DFT results

When Cu2AuAsSe4 (I-42m) is calculated with HSE06, the calculated band gap with spin-orbit coupling is 0.00 eV. We ran r2SCAN on TaPtB (Cmcm) and found that its calculated band gap with spin-orbit coupling is 0.00 eV. We ran r2SCAN+rVV10 on Y6Sn2AsTe3 (C2/m) and found that its calculated band gap with spin-orbit coupling is 0.00 eV. We ran HSE06 on Th3NH5 (C2/c) and found that its calculated band gap with spin-orbit coupling is 0.00 eV. When Ba4SbIBr2 (P2/m) is calculated with r2SCAN+rVV10, the calculated band gap with spin-orbit coupling is 0.00 eV. We ran r2SCAN on Ni3Ru2Pt4 (C2/m) and found that its calculated band gap with spin-orbit coupling is 0.00 eV. We ran HSE06 on Y3SbAs2 (P-3m1) and found that its calculated band gap with spin-orbit coupling is 0.00 eV. When Mg6AgAu (P-6m2) is calculated with r2SCAN, the calculated band gap with spin-orbit coupling is 0.00 eV. We ran r2SCAN on Mg2TiTaN4 (P2/m) and found that its calculated band gap with spin-orbit coupling is 0.00 eV. When Fe2RhAu (I4/mmm) is calculated with r2SCAN, the calculated band gap with spin-orbit coupling is 0.00 eV. When TlCu2OsCl8 (P-1) is calculated with r2SCAN+U+rVV10, the calculated band gap with spin-orbit coupling is 0.00 eV. When La2Pt3Zn4Ga (P-4m2) is calculated with r2SCAN, the calculated band gap with spin-orbit coupling is 0.00 eV. We ran r2SCAN on Zr3Pt3In2Al (Amm2) and found that its calculated band gap with spin-orbit coupling is 0.00 eV. We ran r2SCAN on La2Au3GaGe4 (P-4m2) and found that its calculated band gap with spin-orbit coupling is 0.00 eV. We ran r2SCAN on PaCo3P (I4mm) and found that its calculated band gap with spin-orbit coupling is 0.00 eV. When La2PdPtZn (P21/m) is calculated with r2SCAN, the calculated band gap with spin-orbit coupling is 0.00 eV. We ran r2SCAN on YSc3Hf2N6 (C2/m) and found that its calculated band gap with spin-orbit coupling is 0.00 eV. When Ba2La4Sb3O2 (I4/mmm) is calculated with r2SCAN+rVV10, the calculated band gap with spin-orbit coupling is 0.00 eV. When CaSnB (P-6m2) is calculated with r2SCAN, the calculated band gap with spin-orbit coupling is 0.00 eV. We ran HSE06 on Sb2S (P-3m1) and found that its calculated band gap with spin-orbit coupling is 0.08 eV. When BaZnBi3 (Pmn21) is calculated with r2SCAN+rVV10, the calculated band gap with spin-orbit coupling is 0.00 eV. We ran r2SCAN on Hf4Pd3Pt (Pm) and found that its calculated band gap with spin-orbit coupling is 0.00 eV. We ran r2SCAN+rVV10 on ZnGaSnSb3 (Imm2) and found that its calculated band gap with spin-orbit coupling is 0.00 eV. We ran r2SCAN+rVV10 on Co5RuTe12 (C2/m) and found that its calculated band gap with spin-orbit coupling is 0.00 eV.